DFT results

According to PBEsol (partly with r2SCAN force constants) + T-matrix and Boltzmann transport, niobium replacing gallium in monoclinic Ga2O3 (q = +2 defects on Ga(oct) sites at 1E20/cm³, excl. free-carrier scattering) (remark: the same calculation in r2SCAN missed its lab check on dopants that give free carriers; the longest shear waves are probably too slow) has an average defect scattering rate of 1 THz phonons from mass contrast alone of 0.011 ns⁻¹. According to r2SCAN + T-matrix and Boltzmann transport, sulfur replacing carbon in β-CSi (q = +2, defect density 1×10²⁰ cm⁻³, without phonon-carrier scattering) (remark: this method missed its lab check on dopants that give free carriers) has an average defect scattering rate of 2 THz phonons from mass contrast alone of 0.035 ns⁻¹, an average defect scattering rate of 3 THz phonons from mass contrast alone of 0.19 ns⁻¹, an average defect scattering rate of 4 THz phonons from mass contrast alone of 0.71 ns⁻¹, an average defect scattering rate of 6 THz phonons from mass contrast alone of 5.7 ns⁻¹, an average defect scattering rate of 8 THz phonons from mass contrast alone of 30 ns⁻¹ and an average defect scattering rate of 12 THz phonons from mass contrast alone of 17 ns⁻¹. At the HSE06 (partly with r2SCAN force constants) + T-matrix and Boltzmann transport level, boron replacing zinc in zincite (OZn) (q = +1, defect density 1×10²⁰ cm⁻³, without phonon-carrier scattering) (remark: the same calculation in r2SCAN missed its lab check on dopants that give free carriers) shows an average defect scattering rate of 1.5 THz phonons from mass contrast alone of 0.47 ns⁻¹, an average defect scattering rate of 2 THz phonons from mass contrast alone of 1.4 ns⁻¹, an average defect scattering rate of 3 THz phonons from mass contrast alone of 8.3 ns⁻¹ and an average defect scattering rate of 4 THz phonons from mass contrast alone of 28 ns⁻¹. At the HSE06 (partly with r2SCAN force constants) + T-matrix and Boltzmann transport level, Al on In's site in ZnInGaO4 (space group R3m) (ordered model, neutral, 1e20 defects/cm³) (remark: the same calculation in r2SCAN missed its lab check; the real, disordered material conducts heat much less well) shows an average defect scattering rate of 0.5 THz phonons from mass contrast alone of 0.0082 ns⁻¹, an average defect scattering rate of 1 THz phonons from mass contrast alone of 0.12 ns⁻¹, an average defect scattering rate of 1.5 THz phonons from mass contrast alone of 0.61 ns⁻¹, an average defect scattering rate of 2 THz phonons from mass contrast alone of 1.5 ns⁻¹, an average defect scattering rate of 3 THz phonons from mass contrast alone of 11 ns⁻¹ and an average defect scattering rate of 4 THz phonons from mass contrast alone of 26 ns⁻¹. At the HSE06 (partly with r2SCAN force constants) + T-matrix and Boltzmann transport level, titanium replacing aluminum in w-AlN (1 × 10²⁰ cm⁻³ neutral defects, each with 1 unpaired spin) (remark: the same calculation in r2SCAN missed its lab check; leaves out scattering by the defect's spin or reorientation) shows an average defect scattering rate of 2 THz phonons from mass contrast alone of 0.075 ns⁻¹, an average defect scattering rate of 3 THz phonons from mass contrast alone of 0.44 ns⁻¹, an average defect scattering rate of 4 THz phonons from mass contrast alone of 1.7 ns⁻¹, an average defect scattering rate of 6 THz phonons from mass contrast alone of 22 ns⁻¹, an average defect scattering rate of 8 THz phonons from mass contrast alone of 41 ns⁻¹ and an average defect scattering rate of 12 THz phonons from mass contrast alone of 32 ns⁻¹.